Formula; Space group; System; Functional; Remark; Result
GaAl₃PSb₃(112̄0) surface; R3m, No. 160; 8.5 Å thin film; HSE03+SOC; -; theoretical band gap 1.2 eV
V5W2Cr; I4/mmm; (100) surface, 6.3 Å film; hybrid DFT (HSE06); doubtful: it includes the strain energy of another functional's geometry; surface energy 3.2 J/m2
NpNi₂Si₂; I4/mmm, No. 139; neutral V(Si), 40-atom supercell; DFT (PBEsol); -; "mean outward shift of the defect site's first shell of neighbours -0.070 Å; largest shift of a host atom 0.111 Å"
Nb₃Co₂Rh; Cm, No. 8; -; GAM; -; density of states within about 0.4 eV of the Fermi level 1.126 states/eV per atom
Y₂PdAu₃Ga₄; P4̄m2, No. 115; neutral Pdᵢ, 30-atom supercell; DFT (r2SCAN); -; largest shift of a host atom 0.454 Å
Mg2Pb3S5; C2/m; Bi substituting for Pb (site 1 of 2), 1 in 12; DFT (PBEsol); doubtful: the moment doesn't fit the electron count, so bands are partly filled on this k-mesh; "net spin moment of the cell 0.523 μB; largest spin moment on one atom 0.034 μB"
TaO₂(001) surface; P2₁/c, No. 14; 7.6 Å thin film; DFT (r2SCAN); -; density of states within about 0.2 eV of the Fermi level 0.338 states/eV per atom
In₂Ga₂P₃As; Pm, No. 6; -; hybrid DFT (HSE06); -; "theoretical widest gap near the Fermi level 1.257 eV; theoretical gap between filled and empty levels 1.257 eV"
V₂AgGa; P2₁/m, No. 11; -; DFT (r2SCAN); -; volume 15 Å³/atom
CdHg₆Te₇; P1, No. 1; neutral V(Hg) (site 2 of 6), 28-atom supercell, referenced to the pure elements; DFT (PBEsol); -; formation energy 1.5 eV
MgCu₅Ga₂; P4/mmm, No. 123; neutral V(Cu) (14-fold site), 32-atom supercell, referenced to the pure elements; DFT (PBEsol); -; formation energy 0.4 eV
Sr₆SiSn₂(101̄0) surface; P6̄2m, No. 189; 14.9 Å thin film; hybrid DFT (HSE06); -; theoretical band gap 0.0 eV